{"formula": "CoV7", "sg": "Im-3m", "case": "Mo incorporated on the vanadium sublattice (Mo_{V}) (next to 8 V), on 1 of 28 sublattice sites", "xc": "DFT-LDA", "electronic DOS in a window of about ±0.4 eV centered on the Fermi energy [states/eV per atom]": 1.277}
{"formula": "HfGe4SiN8", "sg": "R3m", "case": "neutral missing Ge atom (VGe) (6-fold site), 28 atoms per supercell", "xc": "PBE0", "remark": "doubtful: the moment doesn't fit the electron count, so bands are partly filled on this k-mesh", "calculated largest gap near EF [eV]": 0.583, "calculated HOMO-LUMO gap [eV]": 0.000, "total magnetic moment per cell [Bohr magnetons]": 1.75, "largest local magnetic moment (spin contribution) [Bohr magnetons]": 0.680}
{"formula": "GaZn7Ag4Mg4", "sg": "C2/m", "case": "small pair separation", "xc": "r2SCAN meta-GGA", "electronic DOS in a window of about ±0.4 eV centered on the Fermi energy [states/eV per atom]": 0.277}
{"formula": "Ni3CoCa2As4", "sg": "C222", "case": "Mn incorporated on the Ni sublattice (MnNi) (4-fold site), on 1 of 9 sublattice sites", "xc": "MACE-MPA-0 (machine-learned potential)", "energy of substitution [eV]": 0.24}